DFT results

formula  symmetry  theory  r2SCAN rms vibrational amplitude of Au per Cartesian direction at 298 K [Å]
blue gold (AuIn$_2$)  -  r2SCAN, harmonic  0.113
Au4 Cd4 K5  I4/m, no. 87  r2SCAN, harmonic  0.169